tetragonal Si2Te in I-42m, #121
functional: r2SCAN+rVV10
ΔH_f: 0.07 eV per atom

rhombohedral UN in R-3m, #166
functional: DFT (r2SCAN)
mass density: 14.14 g/cc
formation energy ΔE_cp relative to the most competing phases: -113 meV atom⁻¹
E_coh per atom: 6.64 eV per atom
DOS at the Fermi level: 0.60 per eV per atom
measured: UN (Fm-3m): cohesive energy = 1286 kJ/mol, or 6.664 eV per atom (heats of formation); UN (NaCl type, Fm-3m): density = 14.4 g/cm³ (theoretical density)

orthorhombic Ni2La2Ge in Immm, #71
functional: DFT (r2SCAN)
ΔH_f: -0.54 eV per atom

Sr2Ta2O7 in Cmc21
functional: DFT (r2SCAN)
mass density: 7.00 g/cc
formation energy ΔE_cp relative to the most competing phases: -11 meV atom⁻¹
E_coh per atom: 6.91 eV per atom

hexagonal Ru3Mo in P-6m2, #187, arsenic interstitial defect (As_i)
functional: DFT (r2SCAN)
V(host + one As atom) − V(host): 23.4 Å^3
M_tot(host cell + one As atom) − M_tot(host cell): 0.00 Bohr magnetons

Nb4Ni2C in Fd-3m
functional: DFT (r2SCAN)
average volume per atom: 14.2 Å³/atom

TiNb2AlB8 in P6/mmm, (0001) surface
functional: DFT (r2SCAN)
workfunction: 4.81 eV

InGeTe3 in R-3
functional: DD-RSH-CAM with spin-orbit coupling
theoretical DD-RSH-CAM direct–fundamental gap difference E_g,dir − E_g: 0.04 eV

quadruple perovskite Cr4Mn3LaO12, ion: O, by: vacancy, directions: 1
functional: a search for hops corrected in HSE06 (with a learned potential, which alone relaxed some or all structures)
V_O hopping barrier E_mig for the easiest percolating pathway at the HSE06 level: 1.18 eV

monoclinic ZnCu2SiTe2Se2 in C2, #5
functional: hybrid DFT (HSE06)
theoretical smallest valence-to-conduction band separation at the same k-point: 1.40 eV
theoretical energy gap including spin-orbit interaction: 1.25 eV

Mg2C3 in Pnnm, interstitial N
functional: the study of a defect in HSE06 (with r2SCAN's lattice and size correction)
HSE06 donor ionization energy: 1.62 eV
E_A − E_VBM of the defect (HSE06): 1.54 eV
HSE06 ionization energy of the deepest defect level, measured from the nearer band edge: 0.89 eV

monoclinic Pd4B (1 0 0) surface in C2/c, #15
functional: DFT (r2SCAN)
surface energy σ: 1.49 J m⁻²

orthorhombic NbCoSr4O8 in Cmmm, #65
functional: r2SCAN+rVV10
bulk modulus K: 146 GPa

Sc2Nb3Ge3 in Amm2
functional: DFT (r2SCAN)
average volume per atom: 18.0 Å³/atom

cubic Cu3Ni in Pm-3m, #221
functional: DFT (r2SCAN)
average volume per atom: 11.1 Å³/atom

ScNbNi6 in Pmm2
functional: RPBE
RPBE adsorption energy of H: -0.547 eV
relative adsorption energy E_ad(H) − E_ad(CO) at the RPBE level: 1.07 eV

Cu2InAlSeS3 in P1
functional: hybrid DFT (HSE06)
ΔH_f: -0.78 eV per atom

MgAu2O4 in I41/amd
functional: r2SCAN+U+rVV10
total magnetic moment per atom: 0.00 Bohr magnetons per atom

tetragonal HgPd3 in I4/mmm, #139
functional: DFT (r2SCAN)
ΔH_f: -0.17 eV per atom

In10SnS14 in Pm
functional: G0W0 from r2SCAN, before the exciton
theoretical G₀W₀ quasiparticle gap (excitonic effects neglected): 1.83 eV

tetragonal In2TeSe4 in I4/m, #87
functional: hybrid DFT (HSE06)
theoretical smallest valence-to-conduction band separation at the same k-point: 2.21 eV
theoretical energy gap including spin-orbit interaction: 2.04 eV

rhombohedral Sc2CO in R-3m, #166
functional: DFT (PBEsol)
ΔH_f: -1.99 eV per atom

tetragonal Co4MgB4 in P4_2/nmc, #137
functional: DFT (r2SCAN)
mass density: 6.23 g/cc
formation energy ΔE_cp relative to the most competing phases: 48 meV atom⁻¹
E_coh per atom: 5.26 eV per atom
DOS at the Fermi level: 0.35 per eV per atom

rhombohedral Sn2CdAs2 (01-18) surface in R-3m, #166
functional: DFT (r2SCAN)
surface energy σ: 0.44 J m⁻²